Crystal  Method  Remark  Energy of the substitutional Mg above the most stable state of Mg there [eV]  Energy of the pair of substitutional Mg and a vacancy on Al sites above the most stable state of Mg there [eV]  Energy of the Mg interstitial or interstitialcy above the most stable state of Mg there [eV]
Mg diffusion along the Σ7 (321)[-111] symmetric tilt grain boundary in fcc Al  RPBE  the same calculation in r2SCAN missed its lab check  0.00  0.22  0.30